Computed values

We ran rev-vdW-DF2 on the band of the Mo-H stretch of MoH bonded to three Cl and O (one mode per cell) at the reacting site after the step O-MoCl4* + SiH4 → O-MoHCl3* + SiH3Cl (earlier: MoCl5 binds at O-H and loses Cl as HCl) on α-cristobalite SiO2(101) with 4.9 single silanols per nm² (1.6 nm² cell) (remark: such values missed their lab check in r2SCAN+rVV10; the product may have lower forms) and found that its harmonic frequency is 1928 cm⁻¹.

We ran PBEsol on HSE06 geometries on a complex of the Cu interstitial and Zr at the Hf position in baddeleyite-type HfO2 (charge state +2, total spin 1/2, approximate point group C1) and found that its summed spin population Σρ(Cu) is 0.51 electrons, its summed spin population Σρ(Hf) is -0.01 electrons, its summed spin population Σρ(O) is 0.49 electrons and its summed spin population Σρ(Zr) is 0.00 electrons.

When an O atom (bonded to 3 Hf at 1.96 to 2.24 Å; 1.9 Å from the defect's centre; 3.8 Å into the amorphous HfO2 from the interface) at an O vacancy (charge +2; 4.2 Å into the amorphous HfO2 from the interface) in a stack of amorphous HfO2 on monolayer WSe2 is calculated with PBEsol ΔSCF on HSE06+D3(BJ) geometries (remark: atoms' shifts narrowly missed their lab check; one small model of the interface; atoms move off their sites), the ΔBE(O 1s) vs. the interior mean of defect-free amorphous HfO2 is 0.40 eV, the O 1s core-level shift in the initial-state approximation, relative to the average for atoms inside the amorphous HfO2 in the absence of the defect is 0.41 eV and the O 1s final-state shift, referenced to the mean peak position in the interior of the pristine amorphous HfO2 is -0.01 eV.

We ran DFT (r2SCAN) on an O atom (bonded to 1 In and 2 Ga; 2.84 Å from the defect) at interstitial H (charge +1; as a hydroxyl; nearest metals Ga at 2.3 Å, In at 2.4 Å, In at 2.6 Å, Ga at 2.7 Å and In at 2.9 Å) in indium gallium oxide (amorphous, 1 In per 2 Ga) (remark: such values missed their lab check; a learned potential made the glass) and found that its nuclear quadrupole coupling constant C_Q of ¹⁷O is 5.63 MHz and its ηQ is 0.74.